When SiO adsorbed on Al/Rh-terminated RhAl(110) is calculated with optB88-vdW//rev-vdW-DF2 (remark: the same calculation in rev-vdW-DF2 missed its lab check on binding energies), the harmonic free energy of adsorption at 10 Pa (200 °C) is -1.48 eV, the harmonic free energy of adsorption at 10 Pa (300 °C) is -1.23 eV and the harmonic free energy of adsorption at 10 Pa (400 °C) is -0.98 eV.
When cyclo[CH(SiI3)CHCHCHCH]* on Si-terminated C54-TiSi2(111) is calculated with r2SCAN+rVV10//rev-vdW-DF2 (remark: the same calculation in rev-vdW-DF2 missed its lab check on binding energies), the harmonic free energy of adsorption at 10 Pa (200 °C) is 0.60 eV, the harmonic free energy of adsorption at 10 Pa (300 °C) is 0.92 eV and the harmonic free energy of adsorption at 10 Pa (400 °C) is 1.24 eV.
We ran RPBE//rev-vdW-DF2 on NiCl2 adsorbed on the Si-terminated NiSi2(111) surface (remark: the same calculation in rev-vdW-DF2 missed its lab check on binding energies) and found that its harmonic free energy of adsorption at 10 Pa (200 °C) is -0.90 eV, its harmonic free energy of adsorption at 10 Pa (300 °C) is -0.64 eV and its harmonic free energy of adsorption at 10 Pa (400 °C) is -0.40 eV.
When C2H6 on W(110) is calculated with rev-vdW-DF2 (remark: this method missed its lab check on binding energies), the harmonic free energy of adsorption at 10 Pa (200 °C) is 0.71 eV, the harmonic free energy of adsorption at 10 Pa (300 °C) is 0.91 eV and the harmonic free energy of adsorption at 10 Pa (400 °C) is 1.09 eV.
We ran rev-vdW-DF2 on CH3CH2CHCH2 on Ru(10-15) (remark: this method missed its lab check on binding energies) and found that its harmonic free energy of adsorption at 10 Pa (200 °C) is -0.69 eV, its harmonic free energy of adsorption at 10 Pa (300 °C) is -0.42 eV and its harmonic free energy of adsorption at 10 Pa (400 °C) is -0.14 eV.
When AlH3(N(CH3)3) adsorbate on the Al-terminated (110) surface of Al3Ti is calculated with rev-vdW-DF2 (remark: this method missed its lab check on binding energies), the harmonic free energy of adsorption at 10 Pa (200 °C) is -0.11 eV, the harmonic free energy of adsorption at 10 Pa (300 °C) is 0.16 eV and the harmonic free energy of adsorption at 10 Pa (400 °C) is 0.44 eV.
When TiCl4 adsorbed on the Si-terminated TiSi(210) surface (b < c < a) is calculated with r2SCAN+rVV10//rev-vdW-DF2 (remark: the same calculation in rev-vdW-DF2 missed its lab check on binding energies), the harmonic free energy of adsorption at 10 Pa (200 °C) is -1.10 eV, the harmonic free energy of adsorption at 10 Pa (300 °C) is -0.83 eV and the harmonic free energy of adsorption at 10 Pa (400 °C) is -0.57 eV.
When AlH2(CH2CHCH2)/CoAl(110) with mixed Al/Co termination is calculated with rev-vdW-DF2 (remark: this method missed its lab check on binding energies; some starts fell apart, so it may be short-lived), the harmonic free energy of adsorption at 10 Pa (200 °C) is -2.34 eV, the harmonic free energy of adsorption at 10 Pa (300 °C) is -2.09 eV and the harmonic free energy of adsorption at 10 Pa (400 °C) is -1.84 eV.
When Si3H8 adsorbate on the silicon-terminated (112) face of tetragonal-phase MoSi2 is calculated with rev-vdW-DF2 (remark: this method missed its lab check on binding energies), the harmonic free energy of adsorption at 10 Pa (200 °C) is 0.68 eV, the harmonic free energy of adsorption at 10 Pa (300 °C) is 0.92 eV and the harmonic free energy of adsorption at 10 Pa (400 °C) is 1.16 eV.
We ran r2SCAN+rVV10//rev-vdW-DF2 on RuO3 adsorbed on the Al-terminated RuAl(100) surface (remark: the same calculation in rev-vdW-DF2 missed its lab check on binding energies) and found that its harmonic free energy of adsorption at 10 Pa (200 °C) is -5.44 eV, its harmonic free energy of adsorption at 10 Pa (300 °C) is -5.14 eV and its harmonic free energy of adsorption at 10 Pa (400 °C) is -4.85 eV.
When CH3CHO on Co(0001) is calculated with r2SCAN+rVV10//rev-vdW-DF2 (remark: the same calculation in rev-vdW-DF2 missed its lab check on binding energies), the harmonic free energy of adsorption at 10 Pa (200 °C) is 0.07 eV, the harmonic free energy of adsorption at 10 Pa (300 °C) is 0.34 eV and the harmonic free energy of adsorption at 10 Pa (400 °C) is 0.60 eV.
We ran r2SCAN+rVV10//rev-vdW-DF2 on SiH4/NiSi(111) with mixed Ni/Si termination (remark: the same calculation in rev-vdW-DF2 missed its lab check on binding energies) and found that its harmonic free energy of adsorption at 10 Pa (200 °C) is 0.66 eV, its harmonic free energy of adsorption at 10 Pa (300 °C) is 0.84 eV and its harmonic free energy of adsorption at 10 Pa (400 °C) is 1.02 eV.
We ran optB88-vdW//rev-vdW-DF2 on CH2CHI adsorbed on Cu(111) (remark: the same calculation in rev-vdW-DF2 missed its lab check on binding energies) and found that its harmonic free energy of adsorption at 10 Pa (200 °C) is 0.57 eV, its harmonic free energy of adsorption at 10 Pa (300 °C) is 0.80 eV and its harmonic free energy of adsorption at 10 Pa (400 °C) is 1.04 eV.
When NH3 on Ir(111) is calculated with rev-vdW-DF2 (remark: this method missed its lab check on binding energies), the harmonic free energy of adsorption at 10 Pa (200 °C) is -0.14 eV, the harmonic free energy of adsorption at 10 Pa (300 °C) is 0.08 eV and the harmonic free energy of adsorption at 10 Pa (400 °C) is 0.30 eV.
When Al(N(CH3)2)F2 adsorbed on Al-terminated Al3Ta(110) is calculated with optB88-vdW//rev-vdW-DF2 (remark: the same calculation in rev-vdW-DF2 missed its lab check on binding energies), the harmonic free energy of adsorption at 10 Pa (200 °C) is -1.34 eV, the harmonic free energy of adsorption at 10 Pa (300 °C) is -1.06 eV and the harmonic free energy of adsorption at 10 Pa (400 °C) is -0.77 eV.
When HI on Rh(111) is calculated with optB88-vdW//rev-vdW-DF2 (remark: the same calculation in rev-vdW-DF2 missed its lab check on binding energies; some starts fell apart, so it may be short-lived), the harmonic free energy of adsorption at 10 Pa (200 °C) is 0.27 eV, the harmonic free energy of adsorption at 10 Pa (300 °C) is 0.48 eV and the harmonic free energy of adsorption at 10 Pa (400 °C) is 0.68 eV.
When CH2CHCCH on Mo(321) is calculated with RPBE//rev-vdW-DF2 (remark: the same calculation in rev-vdW-DF2 missed its lab check on binding energies), the harmonic free energy of adsorption at 10 Pa (200 °C) is -2.24 eV, the harmonic free energy of adsorption at 10 Pa (300 °C) is -1.93 eV and the harmonic free energy of adsorption at 10 Pa (400 °C) is -1.63 eV.
We ran rev-vdW-DF2 on HCN/CoSi(100) with mixed Co/Si termination (remark: this method missed its lab check on binding energies) and found that its harmonic free energy of adsorption at 10 Pa (200 °C) is -0.05 eV, its harmonic free energy of adsorption at 10 Pa (300 °C) is 0.19 eV and its harmonic free energy of adsorption at 10 Pa (400 °C) is 0.44 eV.
When SiCl2I2(ads) on PtSi(011) (b < a < c setting) with outermost Si layer is calculated with rev-vdW-DF2 (remark: this method missed its lab check on binding energies; a pose with a barely broken bond is lower; some starts fell apart, so it may be short-lived), the harmonic free energy of adsorption at 10 Pa (200 °C) is 0.75 eV, the harmonic free energy of adsorption at 10 Pa (300 °C) is 1.02 eV and the harmonic free energy of adsorption at 10 Pa (400 °C) is 1.28 eV.
When TiI4/TiN(100) with mixed N/Ti termination is calculated with rev-vdW-DF2 (remark: this method missed its lab check on binding energies; an adsorbed state has a lower form, perhaps behind a barrier), the harmonic free energy of adsorption at 10 Pa (200 °C) is -0.59 eV, the harmonic free energy of adsorption at 10 Pa (300 °C) is -0.32 eV and the harmonic free energy of adsorption at 10 Pa (400 °C) is -0.06 eV.
When WOCl4 adsorbed on Si-terminated tetragonal WSi2(112) is calculated with RPBE//rev-vdW-DF2 (remark: the same calculation in rev-vdW-DF2 missed its lab check on binding energies; some starts fell apart, so it may be short-lived), the harmonic free energy of adsorption at 10 Pa (200 °C) is 0.54 eV, the harmonic free energy of adsorption at 10 Pa (300 °C) is 0.82 eV and the harmonic free energy of adsorption at 10 Pa (400 °C) is 1.09 eV.
We ran r2SCAN+rVV10//rev-vdW-DF2 on HCHO adsorbed on Mo/N-terminated β-Mo2N(001) (remark: the same calculation in rev-vdW-DF2 missed its lab check on binding energies) and found that its harmonic free energy of adsorption at 10 Pa (200 °C) is -1.26 eV, its harmonic free energy of adsorption at 10 Pa (300 °C) is -0.99 eV and its harmonic free energy of adsorption at 10 Pa (400 °C) is -0.73 eV.
When Br/γ-TiAl(110) (Al termination) is calculated with r2SCAN+rVV10//rev-vdW-DF2 (remark: the same calculation in rev-vdW-DF2 missed its lab check on binding energies; the slab's lower magnetic state isn't used), the harmonic free energy of adsorption at 10 Pa (200 °C) is -2.19 eV, the harmonic free energy of adsorption at 10 Pa (300 °C) is -1.99 eV and the harmonic free energy of adsorption at 10 Pa (400 °C) is -1.79 eV.
We ran RPBE//rev-vdW-DF2 on H2O/NiAl(110) with mixed Al/Ni termination (remark: the same calculation in rev-vdW-DF2 missed its lab check on binding energies) and found that its harmonic free energy of adsorption at 10 Pa (200 °C) is 0.88 eV, its harmonic free energy of adsorption at 10 Pa (300 °C) is 1.10 eV and its harmonic free energy of adsorption at 10 Pa (400 °C) is 1.31 eV.